## amorphous In-Ga-Zn oxide (In:Ga:Zn = 10:1:1), In atom (bonded to 5 O at 2.07 to 2.18 Å), defect-free, quenched sample 2
LAK on r2SCAN geometries results
remark: such values missed their lab check, which had only other elements; a learned potential made the glass
¹¹⁵In NQCC (C_Q): -132 MHz